Task: estimate the DLPNO-CCSD(T)/CBS//B3LYP-D4 plus ωB97M-V/SMD solvation result for the aqueous cleavage of the Si-H bond of Si(CH3)3-H (a cluster model of hydrogen-rich SiC or SiCO) by F⁻ (3 extra explicit H2O, [etchant] = 1 M, associative alternative to the lowest pathway found) (remark: this method missed its lab check).
Answer: Gibbs energy barrier at 25 °C (largest rise from the reactants or any minimum reached first) 124.1 kJ/mol

Q: What does PBE0-D3(BJ)/SMD//B3LYP-D4 give for the aqueous cleavage of the Si-Si bond of Si(SiH3)3-SiH3 (a cluster model of silicon) by OH⁻ with N(CH3)4⁺ (3 further explicit waters, etchant at 1 mol/L, its parts already together, associative path) (remark: this method missed its lab check)?
A: The Gibbs energy barrier at 25 °C (largest rise from the reactants or any minimum reached first) is 64.2 kJ/mol and the log10 of the Eyring rate per bond in s⁻¹ (25 °C, 1 mol/L of preassociated etchant) is 1.6.

Q: What does ωB97M-V/SMD//B3LYP-D4 give for the aqueous cleavage of the Mo-O bond of MoO2(OH)-OMoO2OH (a cluster model of MoO3) by acetic acid (3 further explicit waters, etchant at 1 mol/L, a second alternative to the lowest path found, a path on which the metal first binds the new group) (remark: this method missed its lab check; the metal has fewer neighbors than in many solids, so may react far more easily than its film; the metal may hold too few waters; ωB97M-V's barriers on metals are below measured ones; forms with a further bridge, which can be much lower, were left out)?
A: The Gibbs energy barrier at 25 °C (largest rise from the reactants or any minimum reached first) is 59.1 kJ/mol.

Q: What does ωB97M-V/SMD//B3LYP-D4 give for the joint attack of HF and H3O⁺ in water cleaving the Si-O bond in Si(C2H5)(CH3)2-OSiH3, a cluster representing a silylated oxide or low-k film (3 extra explicit H2O, [preassociated etchant] = 1 M, direct route, no adduct) (remark: this method missed its lab check)?
A: The Gibbs energy barrier at 25 °C (largest rise from the reactants or any minimum reached first) is 79.4 kJ/mol and the log10 of the Eyring rate per bond in s⁻¹ (25 °C, 1 mol/L of preassociated etchant) is -1.1.

Q: What does LC-ωPBE-D3(BJ)/SMD//B3LYP-D4 give for aqueous-phase scission of the gallium–nitrogen bond in GaCl2(H2O)-NHGa(OH)2(H2O) (a molecular model for GaN) by the HF2⁻ ion (with 3 extra explicit water molecules and 1 M etchant, route where the new group first attaches to the metal) (remark: this method missed its lab check; the metal has fewer neighbors than in many solids, so may react far more easily than its film; the metal may hold too few waters; ωB97M-V's barriers on metals are below measured ones; forms with a further bridge, which can be much lower, were left out)?
A: The Gibbs energy barrier at 25 °C (largest rise from the reactants or any minimum reached first) is 53.7 kJ/mol and the log10 of the Eyring rate per bond in s⁻¹ (25 °C, 1 mol/L of etchant) is 3.4.

Q: What does ωB97M-V/C-PCM//B3LYP-D4 give for the F⁻-induced scission of the Y–O bond of Y(OH)2(H2O)-OSi(OH)3 (a model cluster for Y silicate) in water (with 3 extra explicit water molecules and 1 M etchant, route where the new group first attaches to the metal) (remark: this method missed its lab check; the metal has fewer neighbors than in many solids, so may react far more easily than its film; the metal may hold too few waters; ωB97M-V's barriers on metals are below measured ones; forms with a further bridge, which can be much lower, were left out)?
A: The Gibbs energy barrier at 25 °C (largest rise from the reactants or any minimum reached first) is 38.1 kJ/mol and the log10 of the Eyring rate per bond in s⁻¹ (25 °C, 1 mol/L of etchant) is 6.1.

Q: What does PBE0-D3(BJ)/SMD//B3LYP-D4 give for the aqueous-phase hydrolysis of the Si-C linkage by H3O⁺ in the Si(OH)3-CH3 cluster representing a low-κ organosilicate dielectric (6 additional explicit water molecules, 1 M etchant, direct pathway without an adduct, not the lowest path found) (remark: this method missed its lab check; probably too high, as the hydronium must stay beside the bond)?
A: The Gibbs energy barrier at 25 °C (largest rise from the reactants or any minimum reached first) is 172.5 kJ/mol.

Task: estimate the r2SCAN-D4/SMD//B3LYP-D4 result for H3PO4-induced cleavage of the Sn-O bond in the Sn(OH)3-OIn(OH)2(H2O) cluster model of an In, Ga, Zn or Sn oxide (e.g. IGZO or ITO), in aqueous solution (+3 explicit H₂O, c(etchant) = 1 mol/L, metal first coordinates the entering group, alternative to the most favorable path found) (remark: this method missed its lab check; the metal has fewer neighbors than in many solids, so may react far more easily than its film; the metal may hold too few waters; ωB97M-V's barriers on metals are below measured ones; forms with a further bridge, which can be much lower, were left out).
Answer: Gibbs energy barrier at 25 °C (largest rise from the reactants or any minimum reached first) 60.5 kJ/mol

Q: What does DLPNO-CCSD(T)/CBS//B3LYP-D4 plus ωB97M-V/SMD solvation give for the aqueous cleavage of the Si-Si bond of Si(OH)3-SiH2PH2 (a cluster model of phosphorus-doped silicon) by HF (3 further explicit waters, etchant at 1 mol/L, associative path) (remark: this method missed its lab check)?
A: The Gibbs energy barrier at 25 °C (largest rise from the reactants or any minimum reached first) is 85.5 kJ/mol and the log10 of the Eyring rate per bond in s⁻¹ (25 °C, 1 mol/L of etchant) is -2.2.

Task: estimate the r2SCAN-D4/SMD//B3LYP-D4 result for the aqueous cleavage of the Si-C bond of Si(OH)2F-CH2SiH3 (a cluster model of SiC or SiCO) by F⁻ with NH4⁺ (3 more waters included explicitly, 1 mol dm⁻³ etchant with its components already associated, proceeds associatively) (remark: this method missed its lab check).
Answer: Gibbs energy barrier at 25 °C (largest rise from the reactants or any minimum reached first) 139.2 kJ/mol and log10 of the Eyring rate per bond in s⁻¹ (25 °C, 1 mol/L of preassociated etchant) -11.6

Task: estimate the ωB97M-V/SMD//B3LYP-D4 result for the aqueous cleavage of the Si-P bond of SiH2(OH)-PH2 (a cluster model of phosphorus-doped silicon) by NH2O⁻ (3 further explicit waters, etchant at 1 mol/L, associative path) (remark: this method missed its lab check).
Answer: Gibbs energy barrier at 25 °C (largest rise from the reactants or any minimum reached first) 33.7 kJ/mol and log10 of the Eyring rate per bond in s⁻¹ (25 °C, 1 mol/L of etchant) 6.9

Task: estimate the PBE0-D3(BJ)/SMD//B3LYP-D4 result for the aqueous oxidation of the Ge-Si bond of GeH2-Si on an edge of a ten-atom cage cut from silicon and capped with H, as on a (100) face, with Si elsewhere (a cluster model of SiGe) by H2O2 (3 additional explicit water molecules, 1 M etchant, single-step oxidation, alternative to the lowest pathway found) (remark: this method missed its lab check; ωB97M-V's barriers for Ge and SiGe are far above those from measured etch rates).
Answer: Gibbs energy barrier at 25 °C (largest rise from the reactants or any minimum reached first) 131.0 kJ/mol